First-principles data

* reaction NiCl2* + Zn* → NiCl* + ZnCl* on the Ni(111) surface: rev-vdW-DF2 (remark: close to its periodic image, so may depend on the cell's size) Ni-Cl distance in the transition state (breaking bond) 3.01 Å, Cl-Zn distance in the transition state (forming bond) 2.46 Å, magnitude of the transition state's imaginary frequency (rigid slab) 43 cm-1, net Bader charge on the adsorbate in the transition state -0.26 e, zero-point correction to the forward barrier -0.02 eV